Calculated properties

PBEsol gives WTi3Si2Ge2 [Pmmm] a V/N of 14.8 Å³/atom.
PBEsol predicts that rhombohedral Al₂GaB₂Sb₅ [R3m] (ε_[0001] = -1%, uniaxial) has an E_strained − E_unstrained of 1.005 meV atom⁻¹ and a stress along the uniaxial loading direction (positive for tension) of -1.325 GPa.